DFT results

According to transition-state theory on optB88-vdW//r2SCAN+rVV10 (no better than guessing on published processes), the initial uptake of HfCl4 after the inhibitor acetic acid (100 Pa; a full layer wherever it stays) on adsorbate-free Cu(111) against model SiOCH (methylated a-SiO₂, 2.8 Si-bound CH₃ and 1.4 OH per square nanometre) (precursor pressure at the surface 10 Pa) (remark: r2SCAN+rVV10 missed its lab check on sticking probabilities; first steps on ideal surfaces, not a film's selectivity; one patch of a glass that a learned potential made; the slab may have a lower form; this approach missed its lab check on selectivity; uptake on Cu(111) is rough) has a log10 of the uptake rate on Cu(111) over that on SiOCH (250 °C) of 4.9.